DFT results

formula & space group & measured & functional & remark & E$_{f}$ [eV per atom] \\
\hline
rhombohedral V$_{2}$CGe & No. 166 & - & GGA-PBEsol & - & -0.50 \\
monoclinic Rh$_{3}$AgGa$_{2}$ & No. 10 & - & optPBE-vdW & - & -0.35 \\
SrLiBi & P63/mmc & - & GGA-PBEsol & - & -0.86 \\
trigonal CaNi$_{2}$AgZn$_{2}$ & No. 164 & - & SevenNet-l3i5 (machine-learned potential) & - & -0.15 \\
orthorhombic ScGaO$_{3}$ & No. 54 & - & GGA-PBEsol & - & -2.70 \\
tetragonal NbRu$_{2}$Pt & No. 123 & - & TM & - & -0.41 \\
trigonal RbAlAsH & No. 156 & - & r²SCAN & - & -0.59 \\
trigonal Al$_{2}$B$_{6}$N$_{5}$P$_{3}$ & No. 156 & - & GGA-PBEsol & - & -0.59 \\
monoclinic ZrO$_{2}$ & No. 12 & ZrO2 (phase not stated): formation enthalpy = -260 kcal/mol & GGA-PBEsol & - & -3.43 \\
tetragonal TaAu$_{3}$ & No. 139 & - & N12 & - & 0.08 \\
ZrMoNbN3 & P3m1 & - & HSE & - & -0.94 \\
trigonal Sr$_{3}$OTe$_{2}$ & No. 164 & - & MS2 & doubtful: it includes the strain energy of another functional's geometry & -1.94 \\